DFT results

compound & symmetry & system & method & remark & result \\
\hline
monoclinic GeNbSi2C3Sn & Cm, no. 8 & at the lattice parameters of GePbSi2C3Sn & DFT (r2SCAN) & - & lowest optical-branch frequency at the BZ center (negative for an imaginary mode) 111.7 cm^-1 \\
Nb3Ru & Fm-3m & at 15 GPa & CHGNet 0.3.0 (machine-learned potential) & - & lowest optical-branch frequency at the BZ center (negative for an imaginary mode) 91.10 cm^-1 \\
La$_{2}$AgMg & Amm2 & fixed Sr$_{2}$AgMg cell & hybrid DFT (HSE06) & - & lowest optical-branch frequency at the BZ center (negative for an imaginary mode) 42.19 cm^-1 \\
Ta$_{10}$MoW & C2/m & ε$_{biax}$ = +1.5% in the (001) plane, all other strains zero & PET-MAD-S 1.6 (machine-learned potential) & - & lowest optical-branch frequency at the BZ center (negative for an imaginary mode) 70.75 cm^-1 \\
γ-lead tetragermanate & - & - & DFT-PBEsol & - & lowest optical-branch frequency at the BZ center (negative for an imaginary mode) 52.13 cm^-1 \\
SnGe$_{4}$ & R3m & - & PET-OMat-S (machine-learned potential) & metallic, and in good metals electrons carry most of the heat; the lattice part leaves out scattering by electrons, so may be too high & lowest optical-branch frequency at the BZ center (negative for an imaginary mode) 34.93 cm^-1; isotropic average of the lattice thermal conductivity tensor at 300 K 17.21 W/(m K); lattice contribution to the thermal conductivity normal to the c axis at 300 K 19.80 W/(m K); c-axis phonon thermal conductivity κ$_{ph}$ at T = 300 K 12.02 W/(m K); average lattice thermal conductivity of the isotopically pure crystal at 300 K 18.56 W/(m K) \\
Al7As4Sb3 & R3m & - & DFT-PBEsol & - & lowest optical-branch frequency at the BZ center (negative for an imaginary mode) 32.35 cm^-1; isotropic average of the lattice thermal conductivity tensor at 300 K 24.23 W/(m K); lattice contribution to the thermal conductivity normal to the c axis at 300 K 28.31 W/(m K); c-axis phonon thermal conductivity κ$_{ph}$ at T = 300 K 16.08 W/(m K); average lattice thermal conductivity of the isotopically pure crystal at 300 K 24.46 W/(m K) \\
Ru2Ir3Ag & P4/mmm & - & MACE-MPA-0 (machine-learned potential) & - & lowest optical-branch frequency at the BZ center (negative for an imaginary mode) 66.49 cm^-1 \\
Al$_{2}$GeTe & I$\bar{4}$2d & shear strain of +0.75% between the [100] and [001] directions & DFT-PBEsol & - & lowest optical-branch frequency at the BZ center (negative for an imaginary mode) 65.89 cm^-1 \\
barium metaniobate & P4/mmm & - & MACE-MPA-0 (machine-learned potential) & - & lowest optical-branch frequency at the BZ center (negative for an imaginary mode) -186.2 cm^-1 \\
Mg$_{3}$HgTe$_{4}$ & P$\bar{4}$3m & under uniaxial strain of -1.5% in the [001] direction & AM05 & - & lowest optical-branch frequency at the BZ center (negative for an imaginary mode) 32.03 cm^-1 \\
Al2CTe & P-4m2 & - & DFT-PBEsol & - & lowest optical-branch frequency at the BZ center (negative for an imaginary mode) 141.0 cm^-1 \\
Sr$_{3}$Zn$_{3}$BiAs$_{2}$H$_{3}$ & R3 & - & DFT-PBEsol & - & lowest optical-branch frequency at the BZ center (negative for an imaginary mode) 68.65 cm^-1 \\
Cs$_{3}$Br$_{2}$Cl & Cmcm & - & DFT-PBEsol & - & lowest optical-branch frequency at the BZ center (negative for an imaginary mode) 34.06 cm^-1; mean electronic dielectric constant ε$_{∞}$ 2.626; directionally averaged long-wavelength refractive index 1.620 \\
Ca$_{2}$LaTaO$_{6}$ & R$\bar{3}$ & - & SevenNet-0 (machine-learned potential) & - & lowest optical-branch frequency at the BZ center (negative for an imaginary mode) 120.4 cm^-1 \\
Ti$_{2}$AgCu & P4mm & - & hybrid DFT (HSE06) & - & lowest optical-branch frequency at the BZ center (negative for an imaginary mode) 154.0 cm^-1 \\
InGa2P3 & I-4m2 & - & GFN1-xTB (tight binding) & - & lowest optical-branch frequency at the BZ center (negative for an imaginary mode) 67.12 cm^-1 \\
AuAsTe4 & C2/m & +1.5% uniaxial strain along [100] & DFT (r2SCAN) & - & lowest optical-branch frequency at the BZ center (negative for an imaginary mode) 14.18 cm^-1 \\
TaNbRu$_{4}$Pt$_{2}$ & I4/mmm & - & DFT-PBEsol & - & lowest optical-branch frequency at the BZ center (negative for an imaginary mode) 86.80 cm^-1 \\
Ag$_{2}$AlAsS$_{4}$ & P1 & ε$_{biax}$ = +2.4% in the (001) plane, all other strains zero & PET-MAD-S 1.6 (machine-learned potential) & - & lowest optical-branch frequency at the BZ center (negative for an imaginary mode) 27.13 cm^-1 \\
SrPdO$_{3}$ & P6$_{3}$22 & - & DFT (r2SCAN) & - & lowest optical-branch frequency at the BZ center (negative for an imaginary mode) 37.93 cm^-1 \\
Ti3Co2Ir3 & P-62m & -3.6% uniaxial strain along [0001] & DFT-PBEsol & - & lowest optical-branch frequency at the BZ center (negative for an imaginary mode) 89.41 cm^-1 \\
HfThCl$_{8}$ & I$\bar{4}$m2 & +1.5% (110) biaxial strain & DFT (r2SCAN) & - & lowest optical-branch frequency at the BZ center (negative for an imaginary mode) 36.84 cm^-1; mean electronic dielectric constant ε$_{∞}$ 3.777; directionally averaged long-wavelength refractive index 1.943 \\
InSeH & P-1 & - & rVV10 & - & lowest optical-branch frequency at the BZ center (negative for an imaginary mode) -61.88 cm^-1 \\
RbNaTl2BrCl3 & Pm & - & PET-OMAD-S (machine-learned potential) & - & lowest optical-branch frequency at the BZ center (negative for an imaginary mode) 22.83 cm^-1 \\
Li7TaO6 & R3 & +2.4% biaxial strain in the (0001) plane, other dimensions held & DFT-PBEsol & - & lowest optical-branch frequency at the BZ center (negative for an imaginary mode) 162.2 cm^-1; mean electronic dielectric constant ε$_{∞}$ 3.464; directionally averaged long-wavelength refractive index 1.861; birefringence Δn (n$_{e}$ − n$_{o}$) 0.030 \\
Ca$_{3}$AlO & Pm$\bar{3}$m & uniaxially strained by +1% along [110], zero transverse strain & DFT (r2SCAN) & - & lowest optical-branch frequency at the BZ center (negative for an imaginary mode) 147.5 cm^-1 \\
GaAl$_{3}$BP$_{5}$ & R3m & fixed GaAl$_{3}$BAs$_{5}$ cell & DFT (r2SCAN) & - & lowest optical-branch frequency at the BZ center (negative for an imaginary mode) 71.62 cm^-1 \\
AgCuSc$_{2}$Se$_{4}$ & I$\bar{4}$2m & under uniaxial strain of +0.75% in the [001] direction & DFT (r2SCAN) & - & lowest optical-branch frequency at the BZ center (negative for an imaginary mode) 27.34 cm^-1; mean electronic dielectric constant ε$_{∞}$ 7.182; directionally averaged long-wavelength refractive index 2.680 \\
InGaAl3N5 & Imm2 & - & PET-OMat-S (machine-learned potential) & - & lowest optical-branch frequency at the BZ center (negative for an imaginary mode) 107.1 cm^-1 \\
Hg$_{3}$Mg$_{3}$S$_{5}$Te & P3m1 & fixed Cd$_{3}$Mg$_{3}$S$_{5}$Te cell & MACE-MPA-0 (machine-learned potential) & - & lowest optical-branch frequency at the BZ center (negative for an imaginary mode) 13.85 cm^-1 \\
NiPd & R$\bar{3}$m & - & DFT-PBEsol & - & lowest optical-branch frequency at the BZ center (negative for an imaginary mode) 75.77 cm^-1 \\